Simulation summary

Compound  Space group  Method  Distance to the next valence band of its spin [eV]
Ba2LaPuO6  P2_1/c, no. 14  DFT-r2SCAN  0.00
Li6TiI8  R-3m, no. 166  r²SCAN+U+rVV10  0.00
MgCoF5  Immm, no. 71  r²SCAN+U  0.01
Ba2AmTiO6  Fm-3m, no. 225  DFT-r2SCAN  0.31
PdAuF5  P-1, no. 2  DFT-r2SCAN  0.56
CuUI6  C2  r²SCAN+rVV10  0.06
SrCuNiF6  C2, no. 5  r²SCAN+U  0.75
Ba2Gd(BO3)2Cl  P2_1/m, no. 11  DFT-r2SCAN  0.04